formula & space group & case & functional & remark & ¹¹B Fermi contact term A_iso [MHz] & ¹¹B anisotropic hyperfine constant b (A∥ = a + 2b) [MHz] \\
\hline
h-BN & P63/mmc & vacancy of N next to interstitial H, at the measured lattice, charge +1, spin 1/2, about Cs symmetry, nucleus: B with 2 N at 1.39 to 1.40 Å, with the most spin, mean of 2 alike & r²SCAN on HSE06 geometries & this charge is never the stable one; in a test radical the isotropic part was over 25% off the all-electron value & 170 & 18.3 \\
silicon & - & boron-chromium pair (B_Si–Crᵢ), charge +1, spin 2, about Cs symmetry, nucleus: B with 4 Si at 2.09 to 2.19 Å and 1 Cr at 2.23 Å, part of the defect, 2.23 Å from the atom with the most spin & HSE06 & in a test radical the isotropic part was over 25% off the all-electron value & -9.59 & -1.53 \\
4H-silicon carbide & - & boron-fluorine pair (B_C–F_C), 4H polytype, charge +1, spin 1/2, on the quasi-cubic site of C and the quasi-cubic site of C, about C1 symmetry, nucleus: B with 4 Si at 1.87 to 1.96 Å, part of the defect, 4.9 Å from the atom with the most spin & r²SCAN on HSE06 geometries & this charge is never the stable one; in a test radical the isotropic part was over 25% off the all-electron value & -0.53 & 1.37 \\